Computed values

Q: What does B3LYP-D4/C-PCM give for TS1 (Cd(OH)(H$_2$O)$_2$-TeH + HF, Cd–Te cleavage, CdTe cluster model, aq.) (3 further explicit waters, etchant at 1 mol/L, a path on which the metal first binds the new group; at this point: Cd-F forms)?
A: The Cd–Te distance to the leaving group is 2.778 Å, the unsigned wavenumber of the imaginary mode is 70 cm-1, the length of the forming Cd–F bond is 2.610 Å and the angle between the forming bond and the leaving-group bond is 172 °.